Calculated properties

Crystal, Case, Method, Remark, Quadrupolar coupling constant CQ of ¹¹⁵In [MHz]
bixbyite In2O3, "Be-for-In substitution, charge +1, spin 1, on the In site with 6 O at a mean 2.19 Å, about C1 symmetry, nucleus: In with 6 O at 2.14 to 2.32 Å, 2.14 Å from the atom with the most spin", r2SCAN on HSE06 geometries, "a lower, rearranged state exists; the sign means little, as η is near 1", 60.0